First-principles data

Calculations on tin incorporated on the gallium sublattice (Sn_{Ga}) (site 2 of 2) in ScGa2AlO6 in R3, No. 146 (substitution level 1/8) with PET-OMat-S (machine-learned potential) yield a substitution energy of 1.72 eV. With MACE-MPA-0 (machine-learned potential), we obtain for germanium incorporated on the aluminum sublattice (Ge_{Al}) in ordered BeIr2Ga0.5Al0.5 in R-3m, No. 166 (substitution level 1/4) a substitution energy of 1.38 eV. Calculations on aluminum incorporated on the silicon sublattice (Al_{Si}) (next to 1 Ge and 3 Si) in ordered Ge0.25Si0.75 in P2/m, No. 10 (substitution level 1/24) with LDA yield a substitution energy of 0.76 eV. Calculations on iodine incorporated on the tellurium sublattice (I_{Te}) (site 1 of 6) in BiSb5Te6 in P3m1, No. 156 (substitution level 1/18) with PBE+D3(BJ) (remark: doubtful) yield a substitution energy of -0.06 eV. Calculations on zirconium incorporated on the tantalum sublattice (Zr_{Ta}) in TaSi2 in P3_112, No. 151 (substitution level 1/9) with MACE-MPA-0 (machine-learned potential) yield a substitution energy of 0.11 eV. Calculations on gold incorporated on the iridium sublattice (Au_{Ir}) in IrCo3GeSi3 in R3, No. 146 (substitution level 1/4) with MS2 (remark: doubtful: it includes the strain energy of another functional's geometry) yield a substitution energy of 2.53 eV. Calculations on sulfur incorporated on the bromine sublattice (S_{Br}) in matlockite-type PbFBr (substitution level 1/8) with PBEsol yield a substitution energy of 2.52 eV. Calculations on niobium incorporated on the chromium sublattice (Nb_{Cr}) in rock-salt CrC (substitution level 1/16) with PBE yield a substitution energy of -0.75 eV. With r2SCAN, we obtain for Sn substituting for Al in MgScAlO4 in R3m (under +0.5% of biaxial strain in the (0001) plane (on the ordered crystal's own axes), 1 in 4) (remark: doubtful: it includes the strain energy of another functional's geometry) a substitution energy of 6.34 eV. With PET-OMat-S+D3(BJ) (machine-learned potential), we obtain for Mg substituting for La in AuLaO2 in P63/mmc (1 in 8) a substitution energy of 4.35 eV. With PBEsol, we obtain for lead incorporated on the indium sublattice (Pb_{In}) in a sheet of ordered In0.5Ga0.5S0.5Se0.5 (substitution level 1/9) a substitution energy of 1.42 eV. With r2SCAN, we obtain for magnesium incorporated on the zinc sublattice (Mg_{Zn}) in CaZn2As2 in P-3m1, No. 164 (substitution level 1/12) a substitution energy of -0.82 eV.